Q: What does HSE12s give for an Au3Ag4(010) slab (No. 71) (slab thickness = 6.1 Å) (remark: doubtful)?
A: The density of states within about 0.2 eV of the Fermi level is 0.311 states/eV per atom.

Q: What does DFT (LDA) give for a Ta5Mo4(110) slab (No. 139) (slab thickness = 6.8 Å)?
A: The density of states within about 0.2 eV of the Fermi level is 0.964 states/eV per atom.

Task: estimate the DFT (r2SCAN) result for AuCu3Sn4 (No. 164).
Answer: density of states within about 0.2 eV of the Fermi level 0.311 states/eV per atom

Task: estimate the DFT-PBEsol result for a BaIr(11-20) slab (No. 194) (slab thickness = 7.9 Å) (remark: doubtful).
Answer: density of states within about 0.2 eV of the Fermi level 0.602 states/eV per atom

Q: What does DFT-PBEsol give for a film with its surfaces parallel to the (101) planes of CaY4Pt5 (t_film ≈ 10 Å, surface ∥ parent {510}_cubic, outermost Pt → Au)?
A: The density of states within about 0.2 eV of the Fermi level is 0.580 states/eV per atom.

Task: estimate the DFT (r2SCAN) result for a Mg3La4Y(110) slab (No. 123) (slab thickness = 8.2 Å).
Answer: density of states within about 0.2 eV of the Fermi level 1.243 states/eV per atom

Task: estimate the hybrid DFT (HSE06) result for V4CrMn3 (No. 123).
Answer: density of states within about 0.2 eV of the Fermi level 0.442 states/eV per atom

Q: What does hybrid DFT (HSE06) give for a Co2Pt(100) slab (No. 62) (slab thickness = 7.7 Å) (remark: doubtful: the cells may be in different spin or electronic states, so their differences needn't come from the stated change)?
A: The density of states within about 0.2 eV of the Fermi level is 0.252 states/eV per atom, the spin polarisation near the Fermi level is -4.23 % and the largest spin moment on one atom is 2.332 μB.

Q: What does TM give for the (110) surface of Pt2Pd2Sn (C2/m) (10.2 Å film)?
A: The density of states within about 0.2 eV of the Fermi level is 0.795 states/eV per atom.

Q: What does SOGGA give for AgCu9 (P4/m)?
A: The density of states within about 0.2 eV of the Fermi level is 0.294 states/eV per atom.

Q: What does DFT-PBEsol give for Sr2PtZn (P21/m)?
A: The density of states within about 0.2 eV of the Fermi level is 0.535 states/eV per atom, the shear modulus (Hill average) is 18.69 GPa, the Young's modulus (Hill average) is 48.26 GPa, the Poisson's ratio (Hill average) is 0.291, the longitudinal speed of sound in a polycrystal is 3.107 km/s and the transverse speed of sound in a polycrystal is 1.687 km/s.

Q: What does DFT-PBEsol give for an UNCl(100) slab (No. 129) (slab thickness = 7.6 Å) (remark: doubtful)?
A: The density of states within about 0.2 eV of the Fermi level is 1.821 states/eV per atom and the spin polarisation near the Fermi level is 99.97 %.

Q: What does HISS give for Ca3Zn2Si4 (No. 12)?
A: The density of states within about 0.2 eV of the Fermi level is 0.189 states/eV per atom.

Q: What does r2SCAN-L give for Ti5Sb (No. 65)?
A: The density of states within about 0.2 eV of the Fermi level is 1.152 states/eV per atom.

Task: estimate the DFT (r2SCAN) result for a TiVMo2N4(11-20) slab (No. 156) (slab thickness = 7.0 Å).
Answer: density of states within about 0.2 eV of the Fermi level 0.467 states/eV per atom

Task: estimate the DFT (r2SCAN) result for Zr6InC (No. 148).
Answer: density of states within about 0.2 eV of the Fermi level 0.904 states/eV per atom

Task: estimate the r2SCAN+SOC result for an YScSe2(11-20) slab (No. 160) (slab thickness = 3.8 Å).
Answer: density of states within about 0.2 eV of the Fermi level 0.820 states/eV per atom

Task: estimate the DFT-PBEsol result for HfTiNbN3 (No. 156).
Answer: density of states within about 0.2 eV of the Fermi level 0.378 states/eV per atom, shear modulus (Hill average) 173.8 GPa, Young's modulus (Hill average) 436.3 GPa, elastic constant C11 509.3 GPa, elastic constant C12 157.1 GPa and elastic constant C13 218.5 GPa

Task: estimate the DFT-PBEsol result for a Pd3Au(100) slab (No. 139) (slab thickness = 9.8 Å).
Answer: density of states within about 0.2 eV of the Fermi level 1.596 states/eV per atom

Q: What does hybrid DFT (HSE06) give for a film with its surfaces parallel to the (110) planes of Au3In3Sn2 (t_film ≈ 10 Å, surface ∥ parent {110}_tet, Sb replacing the outermost In)?
A: The density of states within about 0.2 eV of the Fermi level is 0.320 states/eV per atom.

Q: What does rMS-RPBEl give for a La2Pd6Al(10-10) slab (No. 164) (slab thickness = 19.8 Å)?
A: The density of states within about 0.2 eV of the Fermi level is 0.352 states/eV per atom.

Q: What does DFT (LDA) give for a two-dimensional structure of Ti3Te2 (No. 139) (1-layer)?
A: The density of states within about 0.2 eV of the Fermi level is 0.879 states/eV per atom.

Q: What does DFT (LDA) give for NbW (No. 129)?
A: The density of states within about 0.2 eV of the Fermi level is 0.591 states/eV per atom and the mean Fermi velocity is 7.355 10⁵ m/s.

Q: What does N12 give for the (11-20) surface of SrPdNiZn (R3m) (8.5 Å film)?
A: The density of states within about 0.2 eV of the Fermi level is 0.446 states/eV per atom.